Calculated properties

WC-type hafnium monosulfide by DFT-r2SCAN → zz component of the Hf electric-field-gradient tensor in its principal axis system 5.31 ×10²¹ V/m², asymmetry parameter η of the Hf EFG tensor 0.00, absolute value of eQV_zz/h at the hafnium nucleus 433 MHz, highest Hf NQR frequency 92.8 MHz, zz component of the S electric-field-gradient tensor in its principal axis system 1.58 ×10²¹ V/m², asymmetry parameter η of the S EFG tensor 0.00